ordered TaAs0.75P0.25 (C2), point defect Ge_{P}, 25% Ge; rev-vdW-DF2; computed gap between filled and empty levels: 0.000 eV
alpha-SnS, nanosheet, 1 layer; DFT (LDA) (remark: doubtful: it includes the strain energy of another functional's geometry); formation energy: -0.42 eV per atom
vanadium ruthenium cobalt silicide (V3RuCo2Si3) (Imm2), (100) facet, 3.9 Å film; DFT-PBEsol; work function: 4.46 eV
sphalerite ZnSe, point defect In_{Zn}, 1 in 16; DFT (LDA) (remark: doubtful); net spin moment of the cell: 0.907 μB